{"compound": "cubic ordered Sn0.5Si0.5", "space_group": "F-43m", "system": "Ge_Sn defect, 1 in 16", "method": "GGA-PBEsol", "substitution energy [eV]": -0.1}
{"compound": "rhombohedral Mg4GaBi", "space_group": "R-3m", "system": "Ag_Mg defect (10-fold site), 1 in 16", "method": "PET-OMat-S (machine-learned potential)", "substitution energy [eV]": 0.1}
{"compound": "double perovskite Ba2FeMoO6", "space_group": "Fm-3m", "system": "W_Mo defect, 1 in 4", "method": "RPBE", "remark": "doubtful: it includes the strain energy of another functional's geometry", "substitution energy [eV]": -0.9}
{"compound": "Zr2CSn MAX phase", "system": "B_C defect, 1 in 8", "method": "GGA-PBE", "substitution energy [eV]": 0.7}